rev-vdW-DF2 gives TaSn3S8 in P-3m1 ((0001)-plane biaxial strain: -0.5%) a cell volume per atom of 22.0 Å3/atom. hybrid DFT (HSE06) gives thortveitite-type Sc2Ge2O7 in C2/m (at 6 GPa) a calculated direct gap E_g,dir of 6.617 eV and an optical transition energy (median) of 11.48 eV.